Rh8CoNi in P2/m by AM05 (remark: doubtful: it includes the strain energy of another functional's geometry) -> mixing enthalpy with respect to R$\bar{3}$m Rh$_4$Co and R$\bar{3}$m Rh$_4$Ni -0.029 meV/atom